Pb7Sn2 [No. 162] by MACE-MPA-0 (machine-learned potential) -> compression modulus 42 GPa
Sr2RuPt3Si4 [No. 115] by PET-OMat-S (machine-learned potential) -> compression modulus 115 GPa
Hf4MgN2Se [P-6m2] by SevenNet-0 (machine-learned potential) -> compression modulus 117 GPa
Ba3La6CoNi2 [No. 162] by MACE-MPA-0 (machine-learned potential) -> compression modulus 18 GPa
Y3SnN [Pm-3m] by PBEsol -> compression modulus 97 GPa
Co5Mo3 [No. 123] by EAM (force field) (remark: not the ground state; doubtful: it relaxed to a cell whose proportions differ from the given one's by over 8%) -> compression modulus 172 GPa
RuCu3Al4 [P4/mmm] by PBEsol -> compression modulus 153 GPa
MnNi2Ga3 [No. 123], on the lattice of MnNi2Al3 by MACE-MPA-0 (machine-learned potential) -> compression modulus 153 GPa
CdAt2 [R-3m] by rVV10 -> compression modulus 20 GPa
Cs2MnFeC6N6 [No. 225] by PBEsol -> compression modulus 90 GPa
RbInBiH [No. 156], on the lattice of RbGaBiH by r2SCAN -> compression modulus 34 GPa
Cr3Fe7Ni2Pd2 [No. 99] by SevenNet-0 (machine-learned potential) -> compression modulus 165 GPa
MnNi2InN [No. 123] by MACE-MPA-0 (machine-learned potential) -> compression modulus 148 GPa
PdTeSe [No. 31] by PET-OMat-S (machine-learned potential) -> compression modulus 76 GPa
RbCrTe2O8 [P-3] by CHGNet 0.3.0 (machine-learned potential) -> compression modulus 21 GPa
Nb2Ru7 [No. 12] by PET-OMat-S (machine-learned potential) -> compression modulus 258 GPa
Cs2Ag2HfSe4 [No. 21] by r2SCAN -> compression modulus 23 GPa
RuCuAl2 [P4/mmm] by WC -> compression modulus 168 GPa
Sc2LiGa2 [No. 127] by PBEsol -> compression modulus 66 GPa
C16H22Br6F2N2Pb [No. 2] by rVV10 -> compression modulus 13 GPa
CeNF [No. 166], on the lattice of ThNF by HSE06 -> compression modulus 22 GPa
LiZnGe [No. 194] by HSE06 -> compression modulus 53 GPa
Mn3AlB4 [Pmmm] by SevenNet-l3i5 (machine-learned potential) (remark: doubtful: it relaxed to a cell whose proportions differ from the given one's by over 8%) -> compression modulus 226 GPa
BaCaBiBr [No. 166], on the lattice of BaCaSbBr by r2SCAN -> compression modulus 32 GPa
MnSnCl6 [P312] by PBEsol (remark: not the ground state) -> compression modulus 37 GPa
Co4Zn3Sn [No. 139] by HSE06 -> compression modulus 173 GPa
MgAg2MnO4 [No. 10] by PBEsol -> compression modulus 145 GPa
LiLuNiSi [No. 216] by HSE06 -> compression modulus 107 GPa
C11H20N2S3 [P1] by SevenNet-0+D3(BJ) (machine-learned potential) -> compression modulus 15 GPa
CoNi5Si6 [Pmm2] by PET-OMat-S (machine-learned potential) -> compression modulus 182 GPa
elpasolite Cs2NaTbCl6 by PBEsol+U+D3(BJ) -> compression modulus 25 GPa
Ca2Fe2Cu [No. 71] by PBEsol (remark: not the ground state) -> compression modulus 53 GPa